DFT results

Ba$_2$BeP$_2$ in Ibam
functional: r2SCAN meta-GGA
density: 4.27 g/cm³
energy above competing phases: -13 meV/atom
cohesive energy: 3.99 eV/atom